DFT results

Formula & Space group & System & Method & Remark & Result \\
\hline
Ti8Si2C3N3 & #164 & - & OFR2 & - & D(E) averaged from about 0.4 eV below to about 0.4 eV above E_F 0.324 states/eV per atom \\
MnIn2SnO6 & #148 & neutral tin on the indium site, simulation box of 30 atoms & hybrid DFT (HSE06) & not the ground state & D(E) averaged from about 0.4 eV below to about 0.4 eV above E_F 0.038 states/eV per atom; spin polarization near the Fermi level -4.66 %; M_tot per cell 14.98 μB; maximum local spin moment 4.449 μB \\
Ba4Mg3Zn & #123 & indium-for-zinc substitution, 1-in-4 replacement & hybrid DFT (HSE06) & - & D(E) averaged from about 0.4 eV below to about 0.4 eV above E_F 0.787 states/eV per atom \\
L21 HfNi2Sn & - & - & rev-vdW-DF2 & - & D(E) averaged from about 0.4 eV below to about 0.4 eV above E_F 0.558 states/eV per atom \\
Mg2Pt9Sn & #123 & neutral vacancy on the platinum sublattice (site 1 of 4), simulation box of 24 atoms & vdW-DF-cx & - & D(E) averaged from about 0.4 eV below to about 0.4 eV above E_F 0.706 states/eV per atom \\
Pd4In3 & R-3 & Ag substituting for In, 1 in 12 & BEEF-vdW & - & D(E) averaged from about 0.4 eV below to about 0.4 eV above E_F 0.392 states/eV per atom \\
Ni3Sn-type Ti3In & - & calcium-for-indium substitution, 1-in-6 replacement & hybrid DFT (HSE06) & - & D(E) averaged from about 0.4 eV below to about 0.4 eV above E_F 0.699 states/eV per atom \\
ZrPdTe4 & #164 & neutral tellurium interstitial, simulation box of 24 atoms & r2SCAN+rVV10 & - & D(E) averaged from about 0.4 eV below to about 0.4 eV above E_F 0.451 states/eV per atom \\